crystal  space group  system  functional  mean IS (vs. EuF3) [mm/s]
Eu2Ni12P7  P-6  151Eu Mössbauer spectroscopy  r2SCAN  -5.9
EuCrO4(OH)  P21/c  151Eu Mössbauer spectrum  r2SCAN  1.6
europium chlorapatite (Eu5(PO4)3Cl)  -  151Eu Mössbauer spectroscopy  r2SCAN  -14.3